compound & space group & system & method & remark & result \\
\hline
Ga7P6Sb & R3m & neutral gallium-site vacancy (V_{Ga}) (site 6 of 7), 42-atom simulation cell & r2SCAN meta-GGA & - & average outward relaxation of the first-neighbor shell around the defect -0.122 Å; largest atomic shift in the host crystal 0.237 Å \\
VP4 & C2/c & - & r2SCAN meta-GGA & - & cell volume per atom 15.7 Å3/atom \\
Mg2SSe(110) slab & I-42d & 6.1 Å slab & HISS & - & E_vac − E_VBM 6.91 eV \\
Cd3SnS4 & P4/mmm & neutral Cd vacancy (site 2 of 2), 32-atom cell & DFT-LDA & - & DOS within ~0.4 eV of E_F 0.212 states/eV per atom \\
Nb3V4Sn2 & P-3m1 & (11-20) surface, 9.0 Å film & r2SCAN+SOC & - & DOS within ~0.2 eV of E_F 1.028 states/eV per atom \\
Ir2NbV & P4/mmm & - & DFT (PBEsol) & - & DOS within ~0.4 eV of E_F 0.984 states/eV per atom; mixing enthalpy with respect to P4/mmm NbIr and P4/mmm VIr 12.74 meV per atom \\
F8SiSr2(001) slab & C2/m & 8.7 Å slab & DFT (PBEsol) & - & surface formation energy 0.51 J/m² \\
La3ZnAl3Si2 & P-62m & (10-10) surface, 18.7 Å film & r2SCAN+SOC & doubtful: it includes the strain energy of another functional's geometry & surface formation energy 1.00 J/m² \\
Mo3N4Ta2W(110) slab & P4mm & 6.4 Å slab & r2SCAN meta-GGA & - & surface formation energy 2.34 J/m² \\
PbSe2Sn2Te(11-20) slab & P3m1 & 8.6 Å slab & r2SCAN meta-GGA & - & E_vac − E_VBM 4.68 eV \\
F2NiSe6 & C2/m & - & rev-vdW-DF2 & - & m_h* (harmonic average over directions) 0.717 m_e \\
MoN3Ta2(11-20) slab & P-6m2 & 8.7 Å slab & SCAN+rVV10 & - & DOS within ~0.2 eV of E_F 0.384 states/eV per atom \\
AlGa3Mg2O8 & R3m & neutral oxygen-site vacancy (V_{O}) (next to 2 Ga and 2 Mg), relative to the pure elements, supercell of 28 atoms & HSE06 hybrid DFT & doubtful: it includes the strain energy of another functional's geometry & formation energy 5.56 eV \\
AlB3N4 & P-43m & - & HSE06 hybrid DFT & - & calculated largest spacing between adjacent energy levels near the Fermi level 4.968 eV; calculated E_gap (HOMO-LUMO) 4.968 eV \\
Ag2F8GaNi(010) slab & Cmmm & 11.1 Å slab & r2SCAN meta-GGA & - & surface formation energy 0.19 J/m² \\
GeMn & P6/mmm & - & MACE-MPA-0 (machine-learned potential) & - & cell volume per atom 15.0 Å3/atom \\
Al2AsGa3InP3Sb2 & P1 & - & DFT (PBEsol) & - & ΔE_f -0.23 eV per atom \\
C6Ta2WZr3 & P1 & - & N12 & - & DOS within ~0.4 eV of E_F 0.310 states/eV per atom \\
LaNi2PSn & - & (100) slab, slab thickness of about 11 Å, indexed in the ordered cell, La atoms nearest the surface replaced with Y & WC & - & electron work function 3.92 eV \\
Ge6Nb2Ti & C222 & - & HSE06 hybrid DFT & - & calculated band-gap energy 0.00 eV \\
GeI6Mn2 & P-31m & 2D sheet, 1-layer slab & HSEsol & not the ground state & E_vac − E_VBM 6.42 eV \\
La3LuO9Y2 & P3m1 & oxygen-site nitrogen (N_{O}) (next to 2 La, 1 Lu and 1 Y), 11.1% N doping & HSE06 hybrid DFT & - & a-axis lattice constant 6.127 Å; c 9.489 Å; average bond length at the dopant site (4 nearest neighbors) 2.424 Å; ΔV/V (per-atom volumes) 1.637 % \\
BaCaIr2O8 & C2 & - & r2SCAN meta-GGA & - & cell volume per atom 15.5 Å3/atom \\
CeGeTi & I4/mmm & - & DFT (PBEsol) & - & ΔE_f -0.54 eV per atom \\